Simulation summary

* double perovskite Ba2ScTaO6 (space group Fm-3m): DFT-r2SCAN pressure coefficient of the band gap dE_g/dP 14.5 meV/GPa, computed bandgap volume deformation potential αV -2.37 eV, computed derivative of the smallest direct gap with respect to ln V -2.37 eV, bulk modulus −V(∂P/∂V) 163 GPa
* AgAlPdPt (space group P4mm): DFT-r2SCAN E_f -0.66 eV atom⁻¹
* O7Se2U (space group P-1): r2SCAN+rVV10 hole effective density of states (Nv) at 300 K 8.2e+19 cm⁻³, splitting of the top two valence bands 0.06 eV
* Ba2Na3NpO6 (space group C2/m): DFT-r2SCAN site-projected magnetic moment of Np 1.83 Bohr magnetons
* Fe3In2La12 (space group I4/mmm): DFT-r2SCAN atomic volume 32.1 Å3/atom
* Sr4Cu3Zn (space group Pmm2): DFT-r2SCAN worst-axis resistivity scaling figure of merit ρ0 × λ 31.9 ×10⁻¹⁶ Ω m²
* Cr3RbS5 (space group C2/m): DFT-r2SCAN elastic constant C46 -0.5 GPa
* B2Fe5MnTa2 (space group P4/mbm): DFT-r2SCAN incompressibility 200 GPa
* K3VTe2Se2 (space group Fmm2): r2SCAN+rVV10 electron density-of-states effective mass 1.3 m_0, Nc at 300 K 3.6e+19 cm⁻³, energy difference between the first and second conduction bands 0.10 eV, hole effective mass 0.77 m_0, valence band DOS mass 0.87 m_0, hole effective density of states (Nv) at 300 K 2e+19 cm⁻³
* Br4CsOPa (space group C2/m): r2SCAN+rVV10 shifted to the HSE06 gap direct absorption onset at α = 1 μm⁻¹ 4.05 eV, computed excess of the optical onset over the energy gap 0.35 eV, direct absorption onset at α = 10 μm⁻¹ 4.24 eV, absorption coefficient at 589 nm from direct transitions 0.00 per μm, ideal solar cell efficiency η (thickness L = 0.5 μm, direct absorption) 0.0 %
* Ag2Cl6CrNa (space group P2_1/c): r2SCAN+U volume magnetization μ0M 0.16 T
* In5NiZr (space group P4/mmm): DFT-r2SCAN (remark: metallic, and in good metals electrons carry most of the heat) B/G ratio 3.30, speed of longitudinal sound waves 3.84 km/s, shear sound velocity 1.78 km/s, mean sound velocity vm 2.01 km/s, Debye temp. 216 K, theoretical minimum κL 0.54 W m-1 K-1